DFT results

[rev-vdW-DF2//r2SCAN+rVV10] pristine CuO(111) surface, reaction Cu* + BF3(g) → [1 B in Cu's place, with 1 F adsorbed]* + CuF2(g) at a top Cu atom (originally bonded to 3 O), 1.39 nm² cell (remark: not checked against measurements; its electronic state is in doubt; r2SCAN+rVV10 distorts this crystal's cell): reaction energy of the conversion = 3.15 eV
[rev-vdW-DF2//r2SCAN+rVV10] pristine Cu₂O(111) surface, reaction Cu* + HfCl4(g) → [1 Hf in Cu's place, with 3 Cl adsorbed]* + CuCl(g) at a top Cu atom (originally bonded to 1 O), 1.24 nm² cell (remark: not checked against measurements; a state may be metastable): reaction energy of the conversion = -1.14 eV